Calculations on monoclinic ordered Zr₀.₅Ti₀.₅O₂ (Cm) with r2SCAN yield an energy of mixing from TiO2 and ZrO2 in the C2/m structure of 30.36 meV/atom.